DFT results

We ran DFT-r2SCAN on As₂C₂HfTi₃ (P3m1) and found that its theoretical density is 7.388 g/cm³, its average nearest-neighbor distance ⟨d_NN⟩ is 2.312 Å, its a is 3.280 Å, its c lattice constant is 11.96 Å and its ⟨d_NN⟩ (Ti site, 3-fold coordination) is 2.205 Å.

When barium copper silicide (BaCu₃Si) (R3m) is calculated with DFT (LDA), the ΔE_f is -0.1 eV per atom.